BaSn3 in I4/mmm by the RPA on formation and cohesion (on r2SCAN's orbitals) (remark: from white Sn) → RPA formation energy -0.531 eV atom⁻¹ [expt.: BaSn3 (P63/mmc): formation enthalpy -189 kJ/mol (relative to gray tin)]
LaCoSi3 in I4mm, tetragonal by r2SCAN → bulk elastic modulus 120 GPa
NaAg3O2 in Ibam by r2SCAN → magnetic moment 0.00 μB per atom
Cu4Mo5O17 in P-1, triclinic by r2SCAN+U → magnetic moment 0.00 μB per atom
Ni4Pd in I4/mmm, tetragonal by r2SCAN → G 90 GPa, elastic modulus 236 GPa
CdP2 (cadmium diphosphide) in Pna21, orthorhombic by HSE06 → ΔHf -0.20 eV atom⁻¹
pyrite-type zinc diselenide by r2SCAN+rVV10 → bulk elastic modulus 70 GPa
cadmium germanium phosphide chalcopyrite by the RPA on a second structure type (on r2SCAN's orbitals) → RPA relative energy of the α-NaFeO2-type phase 309 meV per atom, magnitude of the RPA total-energy difference relative to the α-NaFeO2-type phase 309 meV per atom
rhombohedral LaFeO3 in R-3c, (10-14) surface by r2SCAN → valence band maximum below the vacuum level 5.25 eV
HgSbP in I212121, orthorhombic by r2SCAN → magnetic moment 0.00 μB per atom
ScInTe3 in Cmc21, orthorhombic by HSE06, with r2SCAN's spin-orbit correction → calculated energy gap of the cell's light-absorbing material 0.90 eV
Ba2Ca2Sb2O in I4/mmm, tetragonal by AFQMC on cohesion (against r2SCAN+rVV10) → auxiliary-field quantum Monte Carlo correction to the cohesive energy -0.30 eV atom⁻¹
Mg2FeIr5B2 in P4/mbm by r2SCAN → maximum on-site magnetic moment 3.26 μ_B, saturation magnetisation μ_0M_s 0.00 T, absolute spin polarisation at the Fermi level 0.00 %, energy gain of the FM state over the most stable alternative spin configuration -28 meV per magnetic atom
PdSn4 in Ccce, orthorhombic by r2SCAN → density 8.00 g/cm3, E_compound − E_competing phases 55 meV per atom, energy of cohesion 3.58 eV atom⁻¹, density of states at the Fermi level 0.32 per eV per atom
TiFe14Ga in Cmmm, orthorhombic by r2SCAN → volume per atom 12.0 Å^3/atom
Sr2GeN2 in Cmce by r2SCAN+rVV10 → magnetic moment 0.00 μB per atom
LiGe2N3 in Cmc21, orthorhombic by AFQMC on cohesion (with the RPA's size correction) → auxiliary-field QMC cohesive energy E_coh 4.515 eV atom⁻¹, correlation share of E_coh 48 %
V3GaN in Cmcm by r2SCAN → density 6.64 g/cm3, E_compound − E_competing phases 4 meV per atom, energy of cohesion 5.10 eV atom⁻¹, density of states at the Fermi level 0.49 per eV per atom
Sc5Co in C2/m, monoclinic by r2SCAN → density 3.59 g/cm3, E_compound − E_competing phases 36 meV per atom, energy of cohesion 4.21 eV atom⁻¹, density of states at the Fermi level 0.77 per eV per atom
Li2MgSiS4 in Pmn21, orthorhombic by HSE06 → magnetic moment 0.00 μB per atom
AgGa(SeO4)2 in R-3 by r2SCAN+rVV10 → calculated E_gap 2.45 eV
cubic perovskite BaMoO3 by r2SCAN → volume per atom 13.3 Å^3/atom
CrTi3S6 in R-3, rhombohedral by r2SCAN → density 3.64 g/cm3, E_compound − E_competing phases 2 meV per atom, energy of cohesion 5.02 eV atom⁻¹, density of states at the Fermi level 0.42 per eV per atom
MoMn2B4 in Immm, orthorhombic by r2SCAN → density 6.92 g/cm3, energy of cohesion 5.71 eV atom⁻¹, density of states at the Fermi level 0.316 per eV per atom
Ca3Pd7As4 in C2/m, monoclinic by r2SCAN → G 39 GPa, elastic modulus 105 GPa
švenekite (calcium dihydrogen arsenate), (1-10)-oriented surface by r2SCAN+rVV10 → surface energy 0.55 J/m²
Mg14GaAl in P-6m2, hexagonal by r2SCAN → volume per atom 21.5 Å^3/atom
antifluorite dirhodium phosphide by r2SCAN → relative total energy ΔE of the rutile structure 350 meV per atom
CdHfO3 in Pnma by r2SCAN → ΔHf -2.77 eV atom⁻¹
MnO2 in I4/m by HSE06 → magnetic moment 0.00 μB per atom
Ba2CaOsO6 in Fm-3m by r2SCAN → maximum on-site magnetic moment 0.90 μ_B, saturation magnetisation μ_0M_s 0.16 T, absolute spin polarisation at the Fermi level 100 %, energy gain of the FM state over the most stable alternative spin configuration 5 meV per magnetic atom
CuGaGeS4 in I-4 by r2SCAN → volume per atom 20.1 Å^3/atom